Simulation summary

Task: estimate the DFT (r2SCAN) result for the (110) face of bcc tungsten carrying 15.8 O atoms/nm² annealed from a random as-deposited configuration (2 structures sampled and averaged, surface repeat unit of 114 Å²).
Answer: mean W-O nearest-neighbour distance for bonds between added atoms and the substrate 2.06 angstrom